Computed values

CrWB8 (Pmn21) by rSCAN → DOS near EF (about ±0.4 eV) 0.113 states/eV per atom
monoclinic Nb3S7TeW (Pm), at 1.5 GPa by HSE06 hybrid DFT → DOS near EF (about ±0.4 eV) 0.378 states/eV per atom
V2SSe3 (Pmn21) by TASK (remark: doubtful: the average over energy may be far from the value at the Fermi level itself, and can even change the other way) → DOS near EF (about ±0.4 eV) 0.458 states/eV per atom
orthorhombic GaHf3MnSb2Zr2 (Amm2), spins alternating (001) planes by HSE03 → DOS near EF (about ±0.4 eV) 0.402 states/eV per atom, maximum site-projected spin moment 4.462 Bohr magnetons, total energy relative to the ferromagnetically initialized calculation -7.51 meV per Mn atom
rhombohedral Pb3S3Te4Zn4 (R3m) by GGA-PBEsol → DOS near EF (about ±0.4 eV) 0.171 states/eV per atom
tetragonal Cd2La5Sn (I4/mcm), -3.6% biaxial strain in the (001) plane by mBEEF → DOS near EF (about ±0.4 eV) 1.317 states/eV per atom
monoclinic HfPt4Te10 (C2/m), at 3 GPa by HSE06+D3(BJ) → DOS near EF (about ±0.4 eV) 0.259 states/eV per atom
Y3PS2 (C2/m), Immm order by vdW-DF2 → DOS near EF (about ±0.4 eV) 0.387 states/eV per atom
tetragonal AuCuIn8Ni2 (P422), +1.5% shear strain between [001] and [110] by r2SCAN meta-GGA → DOS near EF (about ±0.4 eV) 0.406 states/eV per atom, elastic strain energy 0.158 meV atom⁻¹, σ_shear 0.171 GPa
tetragonal FeNb2Ni9 (P4/mmm) by GGA-PBEsol → DOS near EF (about ±0.4 eV) 1.108 states/eV per atom, spin polarisation in the vicinity of the Fermi level -27.22 %, maximum site-projected spin moment 2.974 Bohr magnetons
monoclinic B6CrNbTa4 (P2/m) by HISS → DOS near EF (about ±0.4 eV) 0.192 states/eV per atom
μ-Ni6Ta7 by AM05 → DOS near EF (about ±0.4 eV) 0.926 states/eV per atom
orthorhombic Mn3Zn11 (Immm) by GGA-PBEsol → DOS near EF (about ±0.4 eV) 0.507 states/eV per atom, spin polarisation in the vicinity of the Fermi level -29.31 %, maximum site-projected spin moment 3.280 Bohr magnetons
monoclinic ordered Zn0.25Hg0.75P2 (C2/m), +1.5% biaxial strain in the (100) plane, other dimensions held by rev-vdW-DF2 (remark: doubtful: a control may not isolate what it is meant to, or may not be quite as described) → DOS near EF (about ±0.4 eV) 0.183 states/eV per atom
monoclinic GeNi5 (C2/m) by GGA-PBEsol → DOS near EF (about ±0.4 eV) 1.390 states/eV per atom, spin polarisation in the vicinity of the Fermi level -8.07 %, maximum site-projected spin moment 0.124 Bohr magnetons
orthorhombic CoMo (Pmma) by r2SCAN+SOC → DOS near EF (about ±0.4 eV) 0.933 states/eV per atom